RPBE predicts that O at the Σ11 (113)[1-10] symmetric tilt grain boundary in fcc Cu (one solute atom per 0.85 nm²) (remark: only its sign in r2SCAN was checked against measurements) has a Rice-Wang change in the work of separation per solute atom (negative if embrittling) (solute at its most stable site on either fracture surface) of -1.21 eV. DFT (r2SCAN) gives interstitial C at the coincidence interface of Al3Sc(111) with N-terminated TiN(111) (one solute atom per 0.87 nm², matched at 1:4 surface cells, rotated by 0°, TiN strained by -3.4% and -3.4%) (remark: this method missed its lab check; an idealized interface, with no sites tried inside the TiN; the conductor would break within itself first) a Rice-Wang change in the work of separation per solute atom (negative if embrittling) (solute on the Al3Sc fracture surface) of -0.76 eV and a change in the work of separation per area (solute on the Al3Sc fracture surface) of -0.14 J/m². DFT (r2SCAN) predicts that Al substituting for Si at the coincidence interface of C54 TiSi2(001) with Si-terminated 3C-SiC(111) (area per solute 0.59 nm², commensurate at 3:7 surface cells, twist angle of 10.7°, in-plane strains of 1.6% and 1% in SiC, lattice axes labelled a < b < c) (remark: this method missed its lab check; an idealized interface, with no sites tried inside the SiC) has a Rice-Wang change in the work of separation per solute atom (negative if embrittling) (solute on the TiSi2 fracture surface) of 0.31 eV and a change in the work of separation per area (solute on the TiSi2 fracture surface) of 0.08 J/m². DFT (PBEsol) gives interstitial H at the coincidence interface of Si-terminated NiSi2(111) with Ta-terminated WC-type TaN(0001) (one solute atom per 0.88 nm², matched at 7:12 surface cells, rotated by 10.9°, TaN strained by -1% and -1%) (remark: the same calculation in r2SCAN missed its lab check; an idealized interface, with no sites tried inside the TaN; the conductor would break within itself first) a Rice-Wang change in the work of separation per solute atom (negative if embrittling) (solute on the TaN fracture surface) of -1.09 eV. DFT (PBEsol) predicts that Ti at the Σ5 symmetric tilt grain boundary on the (310) plane with [001] tilt axis in fcc Rh (A = 0.91 nm² per solute) (remark: only its sign in r2SCAN was checked against measurements) has a Rice-Wang change in the work of separation per solute atom (negative if embrittling) (solute at its most stable site on either fracture surface) of -0.17 eV. DFT (r2SCAN) predicts that O-segregated Rh(111)/TiN(001) coincidence interface (areal solute density 1/1.00 nm⁻², commensurate 16:11 surface cells, θ = 4.3°, ε(TiN) = 2.4%, -0.8%) (remark: this method missed its lab check; an idealized interface, with no sites tried inside the TiN; the host has moments that may be an artifact) has a Rice-Wang change in the work of separation per solute atom (negative if embrittling) (solute on the TiN fracture surface) of -2.12 eV and a change in the work of separation per area (solute on the TiN fracture surface) of -0.34 J/m². RPBE gives H-segregated Mo(110)/Ti(0001) coincidence interface (1.05 nm² of interface per solute atom, supercell with 15:14 surface cells, rotation angle 0.4°, in-plane strains in Ti of 1.4% and -0.6%) (remark: the same calculation in r2SCAN missed its lab check; an idealized interface, with no sites tried inside the Ti; the partner has distorted; the host has moments that may be an artifact) a Rice-Wang change in the work of separation per solute atom (negative if embrittling) (solute on the Ti fracture surface) of -0.50 eV. DFT (PBEsol) predicts that the Σ3 (112)[11̄0] symmetric tilt grain boundary in CsCl-type IrAl with interstitial N (A = 0.88 nm² per solute) (remark: not checked against measurements) has a Rice-Wang change in the work of separation per solute atom (negative if embrittling) (solute at its most stable site on either fracture surface) of -0.92 eV. DFT (r2SCAN) predicts that Cu at the Σ5 symmetric tilt grain boundary on the (210) plane with [001] tilt axis in fcc Ir (A = 0.83 nm² per solute) (remark: only its sign was checked against measurements; the fracture surfaces are metastable) has a Rice-Wang change in the work of separation per solute atom (negative if embrittling) (solute at its most stable site on either fracture surface) of -1.09 eV and a change in the work of separation per area (solute at its most stable site on either fracture surface) of -0.21 J/m². RPBE gives interstitial B at the coincidence interface of tetragonal WSi2(110) with Si-terminated 3C-SiC(111) (one solute atom per 0.71 nm², matched at 4:9 surface cells, rotated by 0.2°, SiC strained by -1.7% and -2.5%) (remark: the same calculation in r2SCAN missed its lab check; an idealized interface, with no sites tried inside the SiC) a Rice-Wang change in the work of separation per solute atom (negative if embrittling) (solute on the WSi2 fracture surface) of -0.30 eV. RPBE predicts that interstitial F at the Al₃Sc(111)/Ti(0001) coincidence interface (0.87 nm² of interface per solute atom, supercell with 1:4 surface cells, rotation angle 0°, in-plane strains in Ti of -1.6% and -1.6%) (remark: the same calculation in r2SCAN missed its lab check; an idealized interface, with no sites tried inside the Ti; the conductor would break within itself first) has a Rice-Wang change in the work of separation per solute atom (negative if embrittling) (solute on the Ti fracture surface) of -2.31 eV. DFT (PBEsol) predicts that zirconium at the coincidence-lattice interface of copper (111) with the titanium-terminated (111) face of TiN (areal solute density 1/0.66 nm⁻², commensurate 4:3 surface cells, θ = 30°, ε(TiN) = -2.4%, -2.4%) (remark: the same calculation in r2SCAN missed its lab check; an idealized interface, with no sites tried inside the TiN; the conductor would break within itself first) has a Rice-Wang change in the work of separation per solute atom (negative if embrittling) (solute on the Cu fracture surface) of -0.21 eV. RPBE predicts that the Cl-for-Al substitution at the coincidence-type interphase boundary between (110)-oriented NiAl and (0001)-oriented Ru (0.93 nm² of interface per solute atom, supercell with 8:15 surface cells, rotation angle 30°, in-plane strains in Ru of -0.2% and -2.2%) (remark: the same calculation in r2SCAN missed its lab check; an idealized interface, with no sites tried inside the Ru; the conductor would break within itself first) has a Rice-Wang change in the work of separation per solute atom (negative if embrittling) (solute on the NiAl fracture surface) of -3.23 eV. DFT (r2SCAN) gives S at the coincidence interface of Ir(111) with Al-terminated α-Al2O3(0001) (one solute atom per 0.77 nm², matched at 3:1 surface cells, rotated by 30°, Al2O3 strained by -1.1% and -1.1%) (remark: this method missed its lab check; an idealized interface, with no sites tried inside the Al2O3; the cell's two interfaces act on each other across the thin layer) a Rice-Wang change in the work of separation per solute atom (negative if embrittling) (solute on the Ir fracture surface) of -3.54 eV and a change in the work of separation per area (solute on the Ir fracture surface) of -0.74 J/m². DFT (PBEsol) predicts that Si substituting for Ir at the metastable form of the coincidence interface of IrAl(110) with O-terminated α-quartz SiO2(0001) (areal solute density 1/1.27 nm⁻², commensurate 10:6 surface cells, θ = 0°, ε(SiO₂) = 1.4%, -0.6%) (remark: the same calculation in r2SCAN missed its lab check; an idealized interface, with no sites tried inside the SiO2; the partner has distorted; the clean interface may be only metastable; the fracture surfaces are metastable; the conductor would break within itself first; the bare oxygen-rich face may have a lower form) has a Rice-Wang change in the work of separation per solute atom (negative if embrittling) (solute on the IrAl fracture surface) of 0.39 eV. RPBE gives Cl-for-Al substitution at the Σ7 (321)[1̄11] STGB of CsCl-type RuAl (A = 1.00 nm² per solute) (remark: not checked against measurements) a Rice-Wang change in the work of separation per solute atom (negative if embrittling) (solute left where the cleavage finds it) of -3.36 eV.